Compound & Space group & Functional & Remark & Result \\
\hline
InNiCo$_{2}$C & P4/mmm & DFT (r2SCAN) & With all its spins parallel, the crystal lies 31 meV per spin above this order in r2SCAN, which is far more than in the model. So its spins don't follow the model, and none of these values can be relied on & average on-site plus induced spin moment μ$_{s}$ per Co 0.75 μB \\
SnRuCoTa & F$\bar{4}$3m & DFT (r2SCAN) & - & average on-site plus induced spin moment μ$_{s}$ per Co 1.86 μB; average on-site plus induced spin moment μ$_{s}$ per Ru 0.31 μB \\
RuFeV$_{6}$ & Cmmm & DFT (r2SCAN) & - & average on-site plus induced spin moment μ$_{s}$ per Fe 1.07 μB \\
Nb$_{3}$RuS$_{6}$ & P6$_{3}$22 & DFT (r2SCAN) & - & average on-site plus induced spin moment μ$_{s}$ per Ru 0.40 μB \\
Fe$_{4}$S$_{5}$ & P4/n & DFT (r2SCAN) & - & average on-site plus induced spin moment μ$_{s}$ per Fe 3.57 μB \\
Ti3VCo2 & P4/mmm & DFT (r2SCAN) & - & average on-site plus induced spin moment μ$_{s}$ per V 1.7 μB; average on-site plus induced spin moment μ$_{s}$ per Co 1.15 μB \\
VCaK$_{2}$Cl$_{6}$ & Fm$\bar{3}$m & r2SCAN+U+rVV10 & - & average on-site plus induced spin moment μ$_{s}$ per V 3 μB \\
Pt$_{2}$Pd$_{3}$Rh & P4/mmm & DFT (r2SCAN) & - & average on-site plus induced spin moment μ$_{s}$ per Pt 0.20 μB \\
Mn$_{2}$Cu$_{2}$O$_{7}$ & C2/c & DFT (r2SCAN) & - & average on-site plus induced spin moment μ$_{s}$ per Cu 0.74 μB; average on-site plus induced spin moment μ$_{s}$ per Mn 1.57 μB \\
Sr2AlTiS5 & Cmc21 & DFT (r2SCAN) & - & average on-site plus induced spin moment μ$_{s}$ per Ti 1 μB \\
In$_{5}$Fe$_{2}$Zr$_{4}$ & P2/m & DFT (r2SCAN) & - & average on-site plus induced spin moment μ$_{s}$ per Fe 0.90 μB \\